First-principles data

According to DFT-HSE06, TaHf7N4 (#156) (ε_biax = +1.6% in the (0001) plane) has a density of states within about 0.4 eV of the Fermi energy of 0.416 states/eV per atom, a strain-induced change in total energy of 10.14 meV/atom and a mean biaxial stress (tension positive) of 6.614 GPa.
According to WC, Ag2InSeS2 (#9) (remark: doubtful: the average over energy may be far from the value at the Fermi level itself, and can even change the other way) has a density of states within about 0.4 eV of the Fermi energy of 0.486 states/eV per atom.